AgIn<sub>2</sub>PSe<sub>2</sub> (space group I-4m2, #119), (001) biaxial strain, ε = +1%; HSE06; lowest optical phonon frequency at Γ (imaginary shown as negative) 36.44 cm-1
rhombohedral Sb<sub>2</sub>Te<sub>3</sub> (space group R-3m, #166); r2SCAN+D3(BJ); lowest optical phonon frequency at Γ (imaginary shown as negative) 47.83 cm-1
TiSi3C4 (space group R3m), at 8 GPa; r²SCAN; lowest optical phonon frequency at Γ (imaginary shown as negative) 110.5 cm-1; isotropic average of the lattice thermal conductivity tensor at 300 K 147.9 W m⁻¹ K⁻¹; κ<sub>lat</sub> ⊥ c at 300 K 199.1 W m⁻¹ K⁻¹; isotopically pure lattice thermal conductivity κ<sub>pure</sub> at 300 K, averaged over x, y and z 171.4 W m⁻¹ K⁻¹
CaF2-type NiSi<sub>2</sub>; PBEsol; lowest optical phonon frequency at Γ (imaginary shown as negative) 310.4 cm-1
V<sub>3</sub>Cr (space group Immm, #71); PBEsol; lowest optical phonon frequency at Γ (imaginary shown as negative) 231.6 cm-1
Al<sub>3</sub>AsSb<sub>2</sub> (space group P-4m2, #115); r²SCAN; lowest optical phonon frequency at Γ (imaginary shown as negative) 51.98 cm-1; isotropic average of the lattice thermal conductivity tensor at 300 K 37.98 W m⁻¹ K⁻¹; κ<sub>lat</sub> ⊥ c at 300 K 43.37 W m⁻¹ K⁻¹; phonon thermal conductivity along the c-axis at 300 K 27.19 W m⁻¹ K⁻¹; isotopically pure lattice thermal conductivity κ<sub>pure</sub> at 300 K, averaged over x, y and z 39.08 W m⁻¹ K⁻¹
SrLa<sub>2</sub>HfO<sub>6</sub> (space group R-3, #148); r²SCAN; lowest optical phonon frequency at Γ (imaginary shown as negative) 108.8 cm-1; mean electronic dielectric constant ε<sub>∞</sub> 4.096; n<sub>∞</sub> (orientational average) 2.024; refractive index difference n<sub>e</sub> − n<sub>o</sub> -0.050
WC-type ZrS, (10-10) biaxial strain, ε = +2%; GFN1-xTB (tight binding); lowest optical phonon frequency at Γ (imaginary shown as negative) 153.5 cm-1